Computed values

[ωB97M-V/SMD//B3LYP-D4] intermediate of HF/H3O⁺-mediated Nb-O bond scission in NbO(OH)2-ONbO(OH)2, a cluster model of Nb2O5, in aqueous solution, 3 further explicit waters, etchant at 1 mol/L, its parts already together, a path on which the metal first binds the new group; at this point: with the bond whole and a new group other than water on the metal: Wiberg index of the scissile Nb–O bond to the leaving group = 0.74